r²SCAN run on La2YBiTe2 [C2, No. 5] finished: volume = 33.5 Å³ per atom
r²SCAN run on AgCu2AlS4 [I-42m, No. 121], Cd substitutional on Al (Cd_Al), on 1 of 4 sublattice sites finished: density of states within about 0.4 eV of the Fermi level = 0.650 states/eV per atom
WC run on TaMo2 [P4/mmm], (110) surface, 9.0 Å film finished: work function = 4.31 eV
MS-PBEl run on Ti2Pt [I4/mmm, No. 139] finished: density of states within about 0.2 eV of the Fermi level = 0.554 states/eV per atom, mean Fermi velocity = 5.149 10⁵ m/s
HSE06 run on BaMgAuZn [R3m, No. 160], neutral vacant Au site (Va_Au), pure-element reservoirs, 32-atom supercell (remark: doubtful: it includes the strain energy of another functional's geometry) finished: formation energy = 1.86 eV
HSE06 run on In2GaAl3As6 [P1], Tl substituting for Ga, 1 in 4 finished: substitution energy = 1.07 eV
HSE06 run on Ti5Te4 [I4/m], Cu substituting for Ti (12-fold site), 1 in 15 finished: substitution energy = 0.94 eV
PBEsol run on Zr3Ti2Zn [P4/mmm] (remark: without LO-TO splitting) finished: highest zone-center phonon frequency = 230 cm⁻¹
vdW-DF3-opt1 run on HfNi4Al3 [R-3m, No. 166] finished: density of states within about 0.4 eV of the Fermi level = 0.522 states/eV per atom
r²SCAN run on LuLi5 [C2/m] finished: formation energy = 0.11 eV per atom
WC run on Pt7Cu [Fm-3m, No. 225], Sn substitutional on Cu (Sn_Cu), on 1 of 4 sublattice sites (remark: doubtful) finished: density of states within about 0.4 eV of the Fermi level = 1.097 states/eV per atom
PBEsol run on RaRhF6 [R-3m] finished: transverse speed of sound in a polycrystal = 1.821 km/s, elastic Debye temperature = 246.1 K
HISS run on (100) Cr2MnZnF8 surface [C2/m, No. 12], 3.4 Å thin film (remark: not the ground state) finished: electron affinity = 4.04 eV
optB88-vdW run on YSb4Te7 [P-3m1, No. 164], neutral interstitial Sb (Sb_i), pure-element reservoirs, 36-atom supercell (remark: doubtful: it includes the strain energy of another functional's geometry) finished: formation energy = 1.65 eV
MACE-MPA-0 (machine-learned potential) run on (001) Ta2WMn surface [Pmma, No. 51], 8.8 Å thin film finished: surface energy = 3.02 J/m²
r²SCAN run on Y2LuAu5 [Amm2, No. 38] (remark: doubtful: the cell and its end members may not have kept one structure) finished: energy of mixing from Y3Au5 and Lu3Au5 in the P-62m structure = -2.124 meV/atom